We ran revTPSS on ordered Sn0.6Ge0.4 (P4/mbm, tetragonal) (uniaxial strain ε = +0.5% along [110]) and found that its mean atomic volume is 23 A^3/atom.